First-principles data

crystal	system	method	remark	result
α-cristobalite SiO2(101) with 4.9 single silanols per nm²	reaction O-MoCl4* + H2S → O-MoCl3(SH)* + HCl (co-reactant's ligand exchange; following O-H* + MoCl5 → O-MoCl4* + HCl; the grafted Mo is bonded to one O of the surface), 1.63 nm² cell	transition-state theory on HSE06-D3(BJ)//r2SCAN+rVV10 with a CCSD(T) cluster correction	r2SCAN+rVV10 missed its lab check on barriers; the products lie above the transition state	log10 of the rate of crossing the barrier in s⁻¹ (from the gas at 1 Torr, per free site, 100 °C) 0.6; log10 of the rate of crossing the barrier in s⁻¹ (from the gas at 1 Torr, per free site, 200 °C) 0.7; log10 of the rate of crossing the barrier in s⁻¹ (from the gas at 1 Torr, per free site, 300 °C) 0.9; log10 of the rate of crossing the barrier in s⁻¹ (from the gas at 1 Torr, per free site, 400 °C) 1.0; log10 of the rate constant of crossing the barrier in s⁻¹ (from the adsorbed state, 100 °C) 3.4; log10 of the rate constant of crossing the barrier in s⁻¹ (from the adsorbed state, 200 °C) 5.4
β-Si3N4(0001) with 6.0 surface NH2 and 6.0 surface NH species per square nanometre	reaction N-AlMeCl* + NH3 → N-AlCl(NH2)* + CH4 (co-reactant's ligand exchange; following N-H* + AlMe2Cl → N-AlMeCl* + CH4; the grafted Al is bonded to one N and two NH2 of the surface), in-plane supercell area 1.50 nm²	transition-state theory on ωB97M-V//r2SCAN+rVV10 with a CCSD(T) cluster correction	r2SCAN+rVV10 missed its lab check on barriers	log10 of the rate of crossing the barrier in s⁻¹ (from the gas at 1 Torr, per free site, 100 °C) -12.6; log10 of the rate of crossing the barrier in s⁻¹ (from the gas at 1 Torr, per free site, 200 °C) -9.2; log10 of the rate of crossing the barrier in s⁻¹ (from the gas at 1 Torr, per free site, 300 °C) -7.0; log10 of the rate of crossing the barrier in s⁻¹ (from the gas at 1 Torr, per free site, 400 °C) -5.4; log10 of the rate constant of crossing the barrier in s⁻¹ (from the adsorbed state, 100 °C) -7.6; log10 of the rate constant of crossing the barrier in s⁻¹ (from the adsorbed state, 200 °C) -3.3
otherwise H-covered Si(110)	reaction SbH3(g) → SbH2* + H* (dissociative adsorption) at two bonded surface atoms (bare Si and bare Si), 1.25 nm² cell	transition-state theory on rev-vdW-DF2//r2SCAN+rVV10	r2SCAN+rVV10 missed its lab check on barriers	log10 of the rate of crossing the barrier in s⁻¹ (from the gas at 1 Torr, per free site, 400 °C) 3.9; log10 of the rate of crossing the barrier in s⁻¹ (from the gas at 1 Torr, per free site, 600 °C) 3.5; log10 of the rate of crossing the barrier in s⁻¹ (from the gas at 1 Torr, per free site, 800 °C) 3.2; log10 of the rate of crossing the barrier in s⁻¹ (from the gas at 1 Torr, per free site, 1000 °C) 3.1; log10 of the rate constant of crossing the barrier in s⁻¹ (from the adsorbed state, 400 °C) 11.2; log10 of the rate constant of crossing the barrier in s⁻¹ (from the adsorbed state, 600 °C) 11.4
clean Si(001)-2×1	reaction C2H2(g) → C2H2* (addition to dangling bonds; one C atom bonds to each site) at the two atoms of one dimer (bare Ge and bare Ge), 2.36 nm² cell	transition-state theory on rev-vdW-DF2//r2SCAN+rVV10	r2SCAN+rVV10 missed its lab check on barriers	log10 of the rate of crossing the barrier in s⁻¹ (from the gas at 1 Torr, per free site, 400 °C) 4.5; log10 of the rate of crossing the barrier in s⁻¹ (from the gas at 1 Torr, per free site, 600 °C) 4.1; log10 of the rate of crossing the barrier in s⁻¹ (from the gas at 1 Torr, per free site, 800 °C) 3.9; log10 of the rate of crossing the barrier in s⁻¹ (from the gas at 1 Torr, per free site, 1000 °C) 3.8; log10 of the rate constant of crossing the barrier in s⁻¹ (from the adsorbed state, 400 °C) 10.4; log10 of the rate constant of crossing the barrier in s⁻¹ (from the adsorbed state, 600 °C) 10.7
Ge(111) surface covered with adsorbed hydrogen	reaction SiHCl3(g) + H* → SiHCl2* + HCl(g) (exchange with a surface group; the two bonds swap partners) at a surface Ge atom, in-plane supercell area 1.25 nm²	transition-state theory on ωB97M-V//r2SCAN+rVV10 with a CCSD(T) cluster correction	not checked against measurements	log10 of the rate of crossing the barrier in s⁻¹ (from the gas at 1 Torr, per free site, 300 °C) -15.6; log10 of the rate of crossing the barrier in s⁻¹ (from the gas at 1 Torr, per free site, 400 °C) -13.0; log10 of the rate of crossing the barrier in s⁻¹ (from the gas at 1 Torr, per free site, 500 °C) -11.0; log10 of the rate constant of crossing the barrier in s⁻¹ (from the adsorbed state, 300 °C) -6.9; log10 of the rate constant of crossing the barrier in s⁻¹ (from the adsorbed state, 400 °C) -4.0; log10 of the rate constant of crossing the barrier in s⁻¹ (from the adsorbed state, 500 °C) -1.8
bare 4H-SiC(11-20)	etch step CH3F(g) → CH3 (on 1 Si) + F (on 1 Si) (CH3F breaking its C-F bond), 1.07 nm² slab cell	transition-state theory on r2SCAN+rVV10	not checked against measurements; a lower path may exist; a spin crossing wasn't calculated	log10 of the rate of crossing the barrier in s⁻¹ (from the gas at 1 Torr, per free site, 250 °C) 4.6; log10 of the rate of crossing the barrier in s⁻¹ (from the gas at 1 Torr, per free site, 600 °C) 4.2; log10 of the rate constant of crossing the barrier in s⁻¹ (from the adsorbed state, 25 °C) 4.4; log10 of the rate constant of crossing the barrier in s⁻¹ (from the adsorbed state, 250 °C) 8.4; log10 of the rate constant of crossing the barrier in s⁻¹ (from the adsorbed state, 600 °C) 10.6
pristine (0001) facet of α-Al2O3	etch step PF3(g) → F (on 1 Al) + PF2 (on 1 Al and 1 O) (PF3 breaking its P-F bond), A_cell = 1.37 nm²	transition-state theory on r2SCAN+rVV10	not checked against measurements	log10 of the rate of crossing the barrier in s⁻¹ (from the gas at 1 Torr, per free site, 600 °C) 3.5; log10 of the rate constant of crossing the barrier in s⁻¹ (from the adsorbed state, 25 °C) 7.0; log10 of the rate constant of crossing the barrier in s⁻¹ (from the adsorbed state, 250 °C) 9.0; log10 of the rate constant of crossing the barrier in s⁻¹ (from the adsorbed state, 600 °C) 10.1
chlorinated monoclinic HfO2(-111) surface at a Cl coverage of 9.2 nm⁻²	ligand transfer Cl* + Al(CH3)3 → CH3* + AlCl(CH3)2, which hands CH3 to a top Hf atom (originally bonded to 4 O and 3 Cl), 1.31 nm² slab cell	transition-state theory on r2SCAN+rVV10	this method missed its lab check on barriers; a lower path may exist; includes the strain of a crowded layer	log10 of the rate of crossing the barrier in s⁻¹ (from the gas at 1 Torr, per free site, 150 °C) -10.8; log10 of the rate of crossing the barrier in s⁻¹ (from the gas at 1 Torr, per free site, 250 °C) -9.0; log10 of the rate of crossing the barrier in s⁻¹ (from the gas at 1 Torr, per free site, 350 °C) -7.7; log10 of the rate constant of crossing the barrier in s⁻¹ (from the adsorbed state, 150 °C) -5.0; log10 of the rate constant of crossing the barrier in s⁻¹ (from the adsorbed state, 250 °C) -1.9; log10 of the rate constant of crossing the barrier in s⁻¹ (from the adsorbed state, 350 °C) 0.1
H-covered 2×2 InN(0001) with adsorbed N adatoms	reaction H(g) + H* → H2(g) (abstraction by a radical) at a surface N adatom, in-plane supercell area 1.30 nm²	transition-state theory on RPBE//r2SCAN+rVV10	r2SCAN+rVV10 missed its lab check on barriers	log10 of the rate of crossing the barrier in s⁻¹ (from the gas at 1 Torr, per free site, 400 °C) 4.7; log10 of the rate of crossing the barrier in s⁻¹ (from the gas at 1 Torr, per free site, 550 °C) 4.9; log10 of the rate of crossing the barrier in s⁻¹ (from the gas at 1 Torr, per free site, 700 °C) 5.0
adsorbate-free GaAs(001) with the c(4×4)α structure	reaction AsH3(g) → AsH2* + H* (dissociative adsorption; AsH2 goes to the Ga atom and H to the As atom) at the two atoms of one dimer (bare Ga and bare As), central member of a block of dimers, supercell area 1.28 nm²	transition-state theory on HSE06-D3(BJ)//r2SCAN+rVV10	r2SCAN+rVV10 missed its lab check on barriers	log10 of the rate of crossing the barrier in s⁻¹ (from the gas at 1 Torr, per free site, 400 °C) -0.6; log10 of the rate of crossing the barrier in s⁻¹ (from the gas at 1 Torr, per free site, 550 °C) 0.0; log10 of the rate of crossing the barrier in s⁻¹ (from the gas at 1 Torr, per free site, 700 °C) 0.5; log10 of the rate constant of crossing the barrier in s⁻¹ (from the adsorbed state, 400 °C) 4.1; log10 of the rate constant of crossing the barrier in s⁻¹ (from the adsorbed state, 550 °C) 5.7; log10 of the rate constant of crossing the barrier in s⁻¹ (from the adsorbed state, 700 °C) 6.8